r2SCAN gives alpha-lithium nitridovanadate (600 K) a frequency ω at which the normalized cumulative κL of 100 nm grains reaches 50% of 146 1/cm and a frequency ω at which the normalized cumulative κL of 100 nm grains reaches 90% of 471 1/cm.